Simulation summary

Crystal & Case & Functional & Remark & O 1s binding energy shift without final-state effects, relative to the O average in the defect-free film [eV] & ΔE$_{B}$(O 1s, initial state) with respect to the same site in the defect-free cell [eV] \\
\hline
amorphous form of InGaZnO$_{4}$ & O atom (bonded to 1 In, 1 Ga and 2 Zn; 2.72 Å from the defect) at an O vacancy (charge 0; the missing O was bonded to 1 In and 3 Zn; nearest metals In at 1.6 Å, Zn at 1.8 Å, Zn at 2.2 Å, Zn at 2.6 Å and In at 3.2 Å) & DFT-r2SCAN & not checked against measurements; a learned potential made the glass; with the core hole its sign may differ & 0.05 & 0.11 \\